Computed values

We ran MACE-MPA-0 (machine-learned potential) on YInN$_{2}$ (P3m1) and found that its formation energy is -0.72 eV per atom.

When ZrPbSi$_{2}$O$_{8}$ (Pmmm) is calculated with revPBE (remark: doubtful: it includes the strain energy of another functional's geometry), the formation energy is -1.84 eV per atom.

We ran SevenNet-0 (machine-learned potential) on GeSnO$_{4}$ (P-6m2) and found that its formation energy is -1.41 eV per atom.

We ran PET-OMat-S+D3(BJ) (machine-learned potential) on Ru$_{4}$Ge$_{3}$Si (R3) and found that its formation energy is -0.41 eV per atom.

When ScGaO$_{3}$ (R32) is calculated with DFT (LDA) (remark: doubtful: it includes the strain energy of another functional's geometry), the formation energy is -2.96 eV per atom.

When HfSi$_{5}$N$_{8}$ (I-4) is calculated with rev-vdW-DF2, the formation energy is -1.15 eV per atom.

When 2H-SiC (P63mc) (started as wurtzite) is calculated with AM05 (remark: doubtful: it includes the strain energy of another functional's geometry), the formation energy is -0.26 eV per atom. Measurements on SiC (β, cubic, F-43m) find a formation enthalpy of -65.3 kJ/mol (298 K).

When HfTi$_{2}$O$_{6}$ (I4/mmm) is calculated with MACE-MPA-0 (machine-learned potential), the formation energy is -3.16 eV per atom.

We ran DFT (PBE) on HfZrO$_{4}$ (P-4m2) (remark: doubtful: it includes the strain energy of another functional's geometry) and found that its formation energy is -3.47 eV per atom.

When Hf$_{6}$AlSiC$_{4}$ (P-6m2) is calculated with WC, the formation energy is -0.94 eV per atom.

We ran DFT (PBEsol) on FeCoPt2 (Fm-3m) (remark: not the ground state) and found that its formation energy is 0.04 eV per atom.

When Co$_{3}$Ni$_{2}$Si$_{10}$ (Immm) is calculated with SevenNet-l3i5 (machine-learned potential), the formation energy is -0.46 eV per atom.

We ran DFT (PBE) on PdIrAl$_{4}$ (P4/mmm) and found that its formation energy is -0.55 eV per atom.

When ScAlB$_{2}$N$_{4}$ (P3m1) is calculated with SevenNet-0 (machine-learned potential), the formation energy is -0.91 eV per atom.

When CdMnTe$_{2}$ (P3m1) is calculated with DFT (LDA) (remark: not the ground state), the formation energy is -0.12 eV per atom.

When HfS$_{2}$ (Pa-3) is calculated with DFT (PBE), the formation energy is -1.29 eV per atom.

When Cd$_{3}$HgZn$_{2}$S$_{6}$ (Cm) is calculated with RPBE (remark: doubtful: it includes the strain energy of another functional's geometry), the formation energy is -0.62 eV per atom.

We ran DFT (PBE) on Pb$_{2}$ZrTiO$_{6}$ (P4mm) (remark: doubtful: it includes the strain energy of another functional's geometry) and found that its formation energy is -2.38 eV per atom.

When cubic PbTiO$_{3}$ (initialized in Pm-3m symmetry) is calculated with DFT (PBE), the formation energy is -2.27 eV per atom. Experimentally, PbTiO3 (macedonite, P4mm) has a formation enthalpy of -1198.7 kJ/mol (298.15 K).

We ran DFT (PBE) on HfNbN$_{2}$ (P4/mmm) and found that its formation energy is -1.47 eV per atom.

We ran DFT (PBE) on MgCoC (P6$_{2}$22) and found that its formation energy is 0.28 eV per atom.

We ran DFT (PBE) on HfZrS$_{4}$ (P2/m) (remark: doubtful: it includes the strain energy of another functional's geometry) and found that its formation energy is -1.57 eV per atom.

When In4GaAlP6 (Cm) is calculated with DFT (LDA), the formation energy is -0.29 eV per atom.

We ran RPBE+D3 on SnGeSi2O8 (Cmmm) (remark: doubtful: it includes the strain energy of another functional's geometry) and found that its formation energy is -1.97 eV per atom.

When MnFeOS (Pm) is calculated with DFT (PBE), the formation energy is -0.77 eV per atom.

When VSi$_{4}$C$_{4}$Sn (Imm2) is calculated with MACE-MPA-0 (machine-learned potential), the formation energy is 0.12 eV per atom.

We ran DFT (r2SCAN) on HfZr$_{2}$CN$_{2}$ (C2/m) (remark: doubtful: it includes the strain energy of another functional's geometry) and found that its formation energy is -1.74 eV per atom.

We ran DFT (PBE) on zinc-blende BeS (F-43m) and found that its formation energy is -1.06 eV per atom. When BeS (F-43m) is measured, the formation enthalpy is -56.1 kcal/mol, or -1.22 eV/atom (sphalerite, powder).

We ran DFT (r2SCAN) on GaAlP2 (P3m1) and found that its formation energy is -0.63 eV per atom.

When Pt$_{2}$NI (P-4m2) is calculated with PET-OMAD-S (machine-learned potential) (remark: doubtful: it relaxed to a cell whose proportions differ from the given one's by over 8%), the formation energy is 0.63 eV per atom.

When PdS (P6$_{3}$mc) is calculated with MACE-MPA-0 (machine-learned potential) (remark: doubtful: it relaxed to a cell whose proportions differ from the given one's by over 8%), the formation energy is -0.09 eV per atom. Measurements on PdS (P42/m) find a formation enthalpy of -75 kJ/mol, or -0.389 eV/atom.

We ran DFT (PBEsol) on Na3LiBr4 (P-43m) and found that its formation energy is -1.60 eV per atom.